First-principles data

Formula	Case	Method	Remark	Result
substitutional Al on an Zn site with added H near the amorphous Al2O3/amorphous InGaZn4O7 interface	0.1 Å into the amorphous InGaZn4O7 from interface 1	r²SCAN	one site in one model; the passivant doesn't stay bonded at the defect; not checked against measurements	binding energy (positive if bound) relative to a free H atom (charge +1 before and after) 0.10 eV
gallium nitride GaN	fluorine on the nitrogen site (F_N), charge +2, C3v symmetry	RPBE at r²SCAN's lattice	-	mean distance from F to 4 Ga neighbours (for the defect's F, 72-site cell, one k-point) 2.208 Å